Calculated properties

We ran LAK with a full core hole on r²SCAN geometries on an O atom (neighbours In at 2.10 Å (which has 5 O), In at 2.12 Å (5 O), In at 2.13 Å (5 O); 2.85 Å from the defect) at an O vacancy (charge +2; the missing O was bonded to 1 In, 1 Ga and 1 Zn; nearest metals Zn at 2.3 Å, In at 2.6 Å, Ga at 2.7 Å, Zn at 3.2 Å and In at 3.4 Å) in amorphous InGaZnO4 (1 eV broadening, energy scale calibrated to ZnO's measured peak) (remark: such values missed their lab check; a learned potential made the glass) and found that its O K-edge XANES onset energy at σ = 0.25 Mb is 531.16 eV, its center of gravity of the O K-edge absorption from 528 to 548 eV is 538.28 eV, its position of the 1st of 3 absorption peaks at the O K edge is 532.7 eV, its O K-edge absorption peak energy (2nd of 3 peaks) is 539.8 eV and its O K-edge absorption peak energy (3rd of 3 peaks) is 543.0 eV.